Simulation summary

- C40 NbSi2 in P6222: SCAN density of states N(E) averaged over approximately EF ± 0.4 eV 0.304 states/eV per atom
- WN in P63/mmc, Ta substitutional on W (site 2 of 2), 1 of 16 replaced: optB88-vdW density of states N(E) averaged over approximately EF ± 0.4 eV 0.342 states/eV per atom
- BaReO3 in Pm-3m: LAK density of states N(E) averaged over approximately EF ± 0.4 eV 0.593 states/eV per atom
- TiNbC2 in R-3m, B substitutional on C, 1 of 14 replaced: GGA-PBEsol density of states N(E) averaged over approximately EF ± 0.4 eV 0.311 states/eV per atom
- ZrN in P63/mmc, B substitutional on N, doped at 1 in 18, biaxially strained by +0.8% in the (0001) plane: WC density of states N(E) averaged over approximately EF ± 0.4 eV 0.283 states/eV per atom
- B2 RuAl in Pm-3m, neutral vacancy on the Ru sublattice, supercell size: 32 atoms: GGA-PBE density of states N(E) averaged over approximately EF ± 0.4 eV 0.741 states/eV per atom
- TiNi4As2 in P42/mnm: DFT-LDA density of states N(E) averaged over approximately EF ± 0.4 eV 0.802 states/eV per atom
- CsCl-type CoAl, Ga substitutional on Al, 1 of 16 replaced: LAK (remark: doubtful) density of states N(E) averaged over approximately EF ± 0.4 eV 0.334 states/eV per atom
- Nb2WMoO8 in Pmmm: revPBE density of states N(E) averaged over approximately EF ± 0.4 eV 0.467 states/eV per atom
- Ge3Si5C4 in Pm: r2SCAN meta-GGA density of states N(E) averaged over approximately EF ± 0.4 eV 0.159 states/eV per atom
- Sr5Ca3 in I4/mmm, La substitutional on Ca (next to 2 Ca and 10 Sr), 1 of 12 replaced: GGA-PBEsol density of states N(E) averaged over approximately EF ± 0.4 eV 1.186 states/eV per atom
- ZrTaC2 in R-3m, neutral vacancy on the C sublattice, supercell size: 28 atoms: GGA-PBE density of states N(E) averaged over approximately EF ± 0.4 eV 0.268 states/eV per atom